Calculated properties

Formula; Symmetry; System; Functional; Result
CrTaO4; I41md; -; r2SCAN+U; magnetic moment per atom 0.00 μB per atom
BeSnBi2; P3m1; -; r2SCAN+rVV10; magnetic moment per atom 0.00 μB per atom
vanadium nickel silicide VNiSi2; Cmmm, orthorhombic; -; DFT (r2SCAN); "site magnetic moment (max.) 0.93 Bohr magnetons; μ_0M_s 0.00 T; absolute value of the spin polarization at E_F 0.00 %; E(lowest non-FM order) − E(FM) -6 meV per magnetic atom"
manganese palladium phosphide Mn3PdP4; P2_1/m, monoclinic; -; DFT (r2SCAN); volume per atom 12.9 Å^3/atom
MgSi2Se5; Pmma, orthorhombic; -; PET-MAD, harmonic, on a structure that the potential relaxed and DFT didn't; "lowest Γ-point optical phonon frequency from a machine-learned potential (negative if imaginary) 25 1/cm; maximum phonon frequency at Γ from a machine-learned interatomic potential (no NAC) 494 1/cm; lowest cell-doubling zone-boundary phonon frequency (MLIP, imaginary modes shown as negative) 12 1/cm; frequency of the most unstable phonon mode with a machine-learned interatomic potential (negative, or 0 if all modes are stable) 0 1/cm; maximum phonon frequency (machine-learning potential) 501 1/cm; mean phonon frequency ⟨ω⟩ (MLIP) 204 1/cm"
Y3Ni16P4Se14; P-3, trigonal; spin polarization neglected; r2SCAN+rVV10; volume per atom 18.7 Å^3/atom
indium molybdenum nitride InMo3N5; P6_3/mmc, hexagonal; -; DFT (r2SCAN); E_form -0.41 eV per atom
manganese palladium gallium germanide Mn2Pd2GaGe; P-3m1, trigonal; -; DFT (r2SCAN); magnetic moment per atom 1.31 μB per atom